Computed values

According to r²SCAN, V2Os2Al (I4/mmm) has a volume-normalized absorption cross section of a small nanosphere in water (400–700 nm) of 5.4 μm²/μm³ and a volume-normalized absorption cross section of a small nanosphere in water (700–1350 nm) of 2.3 μm²/μm³. According to r²SCAN, Pd3Ag4Bi (I4/mmm) has a volume-normalized absorption cross section of a small nanosphere in water (400–700 nm) of 20 μm²/μm³ and a volume-normalized absorption cross section of a small nanosphere in water (700–1350 nm) of 4.4 μm²/μm³. At the r²SCAN level, Sc2Ga3Si2 (C2/m) shows a volume-normalized absorption cross section of a small nanosphere in water (400–700 nm) of 10 μm²/μm³ and a volume-normalized absorption cross section of a small nanosphere in water (700–1350 nm) of 3.5 μm²/μm³. At the r²SCAN level, Sc5Mg2Ni2Pd (P4/mbm) shows a volume-normalized absorption cross section of a small nanosphere in water (400–700 nm) of 22 μm²/μm³ and a volume-normalized absorption cross section of a small nanosphere in water (700–1350 nm) of 5.8 μm²/μm³. According to r²SCAN, SrAg2Ga2 (I4/mmm) has a volume-normalized absorption cross section of a small nanosphere in water (400–700 nm) of 22 μm²/μm³ and a volume-normalized absorption cross section of a small nanosphere in water (700–1350 nm) of 5.1 μm²/μm³. According to r²SCAN, AgGa (Pnma) has a volume-normalized absorption cross section of a small nanosphere in water (400–700 nm) of 8.2 μm²/μm³ and a volume-normalized absorption cross section of a small nanosphere in water (700–1350 nm) of 2.6 μm²/μm³. According to r²SCAN, W2Rh9Ga (P4/mmm) has a volume-normalized absorption cross section of a small nanosphere in water (400–700 nm) of 6.1 μm²/μm³ and a volume-normalized absorption cross section of a small nanosphere in water (700–1350 nm) of 2.4 μm²/μm³. At the r²SCAN level, Ca2Ir2InAl3 (Cm) shows a volume-normalized absorption cross section of a small nanosphere in water (400–700 nm) of 23 μm²/μm³ and a volume-normalized absorption cross section of a small nanosphere in water (700–1350 nm) of 6.1 μm²/μm³. According to r²SCAN, V2Ni5Ru (Pbam) has a volume-normalized absorption cross section of a small nanosphere in water (400–700 nm) of 7.3 μm²/μm³ and a volume-normalized absorption cross section of a small nanosphere in water (700–1350 nm) of 2.0 μm²/μm³. According to r²SCAN, Sr2Rh2Al (Immm) has a volume-normalized absorption cross section of a small nanosphere in water (400–700 nm) of 21 μm²/μm³ and a volume-normalized absorption cross section of a small nanosphere in water (700–1350 nm) of 7.9 μm²/μm³. According to r²SCAN, Nb2Rh9Cu (P4/mmm) has a volume-normalized absorption cross section of a small nanosphere in water (400–700 nm) of 7.6 μm²/μm³ and a volume-normalized absorption cross section of a small nanosphere in water (700–1350 nm) of 2.7 μm²/μm³. At the r²SCAN level, ScPdPt6 (P4/mmm) shows a volume-normalized absorption cross section of a small nanosphere in water (400–700 nm) of 13 μm²/μm³ and a volume-normalized absorption cross section of a small nanosphere in water (700–1350 nm) of 3.7 μm²/μm³. At the r²SCAN level, ZrZn11 (I4_1/amd) shows a volume-normalized absorption cross section of a small nanosphere in water (400–700 nm) of 7.2 μm²/μm³ and a volume-normalized absorption cross section of a small nanosphere in water (700–1350 nm) of 3.6 μm²/μm³. According to r²SCAN, SrZn2Si2 (P4/nmm) has a volume-normalized absorption cross section of a small nanosphere in water (400–700 nm) of 9.2 μm²/μm³ and a volume-normalized absorption cross section of a small nanosphere in water (700–1350 nm) of 7.2 μm²/μm³. According to r²SCAN, Sc2SbS (R3m) has a volume-normalized absorption cross section of a small nanosphere in water (400–700 nm) of 17 μm²/μm³ and a volume-normalized absorption cross section of a small nanosphere in water (700–1350 nm) of 4.9 μm²/μm³. According to r2SCAN+rVV10, La2ScZrSb4 (P2/m) has a volume-normalized absorption cross section of a small nanosphere in water (400–700 nm) of 13 μm²/μm³ and a volume-normalized absorption cross section of a small nanosphere in water (700–1350 nm) of 4.9 μm²/μm³. At the r²SCAN level, La6Mg23Ir (Fm-3m) shows a volume-normalized absorption cross section of a small nanosphere in water (400–700 nm) of 18 μm²/μm³ and a volume-normalized absorption cross section of a small nanosphere in water (700–1350 nm) of 3.6 μm²/μm³. At the r²SCAN level, Ca2YAu (P4mm) shows a volume-normalized absorption cross section of a small nanosphere in water (400–700 nm) of 50 μm²/μm³ and a volume-normalized absorption cross section of a small nanosphere in water (700–1350 nm) of 6.5 μm²/μm³. At the r²SCAN level, BaSrNi4Sn2 (P-6m2) shows a volume-normalized absorption cross section of a small nanosphere in water (400–700 nm) of 29 μm²/μm³ and a volume-normalized absorption cross section of a small nanosphere in water (700–1350 nm) of 8.4 μm²/μm³. According to r²SCAN, BaIn4Ge2 (P4_2/mnm) has a volume-normalized absorption cross section of a small nanosphere in water (400–700 nm) of 10 μm²/μm³ and a volume-normalized absorption cross section of a small nanosphere in water (700–1350 nm) of 2.6 μm²/μm³. According to r²SCAN, TiTa2Pt (Ama2) has a volume-normalized absorption cross section of a small nanosphere in water (400–700 nm) of 11 μm²/μm³ and a volume-normalized absorption cross section of a small nanosphere in water (700–1350 nm) of 2.8 μm²/μm³. At the r²SCAN level, Y3Ag (Pnma) shows a volume-normalized absorption cross section of a small nanosphere in water (400–700 nm) of 22 μm²/μm³ and a volume-normalized absorption cross section of a small nanosphere in water (700–1350 nm) of 5.2 μm²/μm³.